DFT results

PET-OMAD-S (machine-learned potential) predicts that Zr2Rh4AlBi (R-3m) has an average volume per atom of 16.7 Å3/atom.